DFT results

Cd₃Hg₃Se₅Te in P3m1, (101̄0)-plane biaxial strain: -0.5% / GGA-PBEsol / calculated bandgap energy 0.0 eV